Calculated properties

## SnGeSi4 (I-4m2), Ge_{Si}× (next to 2 Ge and 2 Si), 30-atom supercell, referenced to the pure elements
r²SCAN+SOC results
formation energy E_f: 0.0 eV

## RbBrCl2 (R-3m), neutral Cl vacancy, 48-atom cell, from the pure elements
r²SCAN+D3(BJ) results
remark: doubtful: it includes the strain energy of another functional's geometry
formation energy E_f: 1.4 eV

## Ga4P3As (Cc), neutral O interstitial, 32-atom cell, from the pure elements
PBEsol+D3(BJ) results
remark: doubtful: it includes the strain energy of another functional's geometry
formation energy E_f: -1.4 eV

## MgCdS2 (Pmc21), Mg_{Cd}×, 32-atom supercell, referenced to the pure elements
PET-OMAD-S (machine-learned potential) results
formation energy E_f: -1.6 eV

## TiAl6 (C2/m), V_{Al}× (next to 10 Al and 2 Ti), 56-atom simulation cell, Ti-rich chemical potentials
DFT (r2SCAN) results
formation energy E_f: 1.3 eV

## MgZr2In (I4/mmm), H_{i}×, 32-atom supercell, referenced to the pure elements
PET-OMAD-S (machine-learned potential) results
formation energy E_f: -0.8 eV

## Rb2LiTiCl6 (P-3m1), V_{Rb}×, 30-atom supercell, referenced to the pure elements
BEEF-vdW results
remark: doubtful: it includes the strain energy of another functional's geometry
formation energy E_f: 2.9 eV

## Y4AuAsSe2 (P2/m), As_{Se}× (site 1 of 2), 32-atom supercell, referenced to the pure elements
DFT-PBEsol results
formation energy E_f: 0.8 eV